{"formula": "Si2Ta", "sg": "P6222", "xc": "r²SCAN + defect scattering theory", "remark": "not checked against measurements; this defect holds the excess only below a site fraction of about 4e-10 at 400 °C", "Δρ_0 per at.% excess Ta, Si-vacancy-compensated, dilute limit [μΩ·cm]": 139}